| formula | system | theory | remark | result |
|---|---|---|---|---|
| CCHCHCCHCC adsorbed on Mo(110) | - | rev-vdW-DF2 | - | net Bader charge on the adsorbate -2.70 e; work function change on adsorption (one adsorbate per 1.12 nm²) -0.31 eV; highest harmonic wavenumber of the adsorbate 3023 cm-1 |
| CH₃CNCH₂ adsorbed on δ-Ni₂Si(100) (b < a < c setting) with Ni termination | - | rev-vdW-DF2 | - | net Bader charge on the adsorbate -0.21 e; work function change on adsorption (one adsorbate per 1.05 nm²) -0.80 eV; highest harmonic wavenumber of the adsorbate 3090 cm-1 |
| In(acac)3 adsorbed on bare Cu(111) | non-dissociative adsorption, θ = 0.67 nm⁻² | r2SCAN+rVV10 | partly dissociated, with a bond stretched by over 18%; at best metastable, as a reacted form is lower in r2SCAN+rVV10 | net Bader charge on the adsorbate -0.73 e; work function change on adsorption -1.39 eV |
| Al(CH₃)₂Cl₂ adsorbed on the Al/Ni-terminated NiAl(110) surface | - | rev-vdW-DF2 | - | net Bader charge on the adsorbate -0.88 e; work function change on adsorption (one adsorbate per 0.94 nm²) 0.14 eV; highest harmonic wavenumber of the adsorbate 3012 cm-1 |
| CH3 adsorbed on Ir(111) precovered with 13.6 F per nm² | 1.03 nm² cell | rev-vdW-DF2 | - | net Bader charge on the adsorbate 0.16 e; work function change on adsorption -0.36 eV; highest harmonic wavenumber of the adsorbate 3043 cm-1 |
| Ru(0001) with adsorbed Si(CH₃)(OH) | - | rev-vdW-DF2 | - | net Bader charge on the adsorbate 0.32 e; work function change on adsorption (one adsorbate per 1.02 nm²) -0.63 eV; highest harmonic wavenumber of the adsorbate 3601 cm-1 |
| adsorbed SiI₃ on the Si-terminated (011) facet of IrSi (axes chosen so that b < a < c) | - | rev-vdW-DF2 | some starts fell apart, so it may be short-lived | net Bader charge on the adsorbate 0.02 e; work function change on adsorption (one adsorbate per 1.57 nm²) -0.09 eV; highest harmonic wavenumber of the adsorbate 388 cm-1 |
| Co(0001) with adsorbed CH₃NC | - | rev-vdW-DF2 | - | net Bader charge on the adsorbate -0.37 e; work function change on adsorption (one adsorbate per 0.85 nm²) -0.61 eV; highest harmonic wavenumber of the adsorbate 3015 cm-1 |
| Al(CH3)Br adsorbed on W(110) | - | rev-vdW-DF2 | a bond is so stretched that an adsorbate may be little more than its pieces; some starts fell apart, so it may be short-lived | net Bader charge on the adsorbate 0.14 e; work function change on adsorption (one adsorbate per 1.14 nm²) -0.38 eV; highest harmonic wavenumber of the adsorbate 3021 cm-1 |
| Ta(CH₃OH)(CH₃O)₂(NH)/ε-TaN(101̄1) (N-terminated surface) | - | rev-vdW-DF2 | - | net Bader charge on the adsorbate -0.20 e; work function change on adsorption (one adsorbate per 1.12 nm²) -1.08 eV; highest harmonic wavenumber of the adsorbate 3309 cm-1 |
| AlMe3 adsorbed on Si(100)-(2×1), with one NH2 and one H on each dimer, and every NH2 on the same side of the row | non-dissociative adsorption, θ = 0.85 nm⁻² | r2SCAN+rVV10 | - | net Bader charge on the adsorbate -0.01 e; vacuum level shift on adsorption 0.76 eV |
| HfF adsorbed on Hf/N-terminated HfN(100) | - | rev-vdW-DF2 | the program warned about an electronic state | net Bader charge on the adsorbate 0.09 e; work function change on adsorption (one adsorbate per 1.03 nm²) 1.24 eV; highest harmonic wavenumber of the adsorbate 581 cm-1 |
| CFCCHC(CF₂)O adsorbed on Al-terminated theta-CuAl₂(001) | - | rev-vdW-DF2 | - | net Bader charge on the adsorbate -3.34 e; work function change on adsorption (one adsorbate per 1.46 nm²) 0.49 eV; highest harmonic wavenumber of the adsorbate 3085 cm-1 |
| ClF₃ adsorption on TiN(111) carrying a complete O overlayer in the positions of the next N plane | non-dissociative adsorption, θ = 1.08 nm⁻² | r2SCAN+rVV10 | an idealized termination; at best metastable, as a reacted form is lower in r2SCAN+rVV10 | net Bader charge on the adsorbate -0.07 e; work function change on adsorption 0.49 eV |
| acetylacetone (enol) adsorbed on bare CoSi2(111), ending in a Si-Co-Si trilayer | non-dissociative adsorption, θ = 0.91 nm⁻² | r2SCAN+rVV10 | - | net Bader charge on the adsorbate -1.04 e; work function change on adsorption -1.11 eV |
| SiH₂Cl₂ on 1 ML OH-capped 4H-SiC(0001) (one OH atop each top Si) | non-dissociative adsorption, θ = 1.02 nm⁻² | r2SCAN+rVV10 | an idealized termination | net Bader charge on the adsorbate 0.01 e; vacuum level shift on adsorption -0.11 eV |